## GaGeO3 [P-31m, #162], (0001) facet
r2SCAN results
adsorption energy of H by the try's functional: -1.62 eV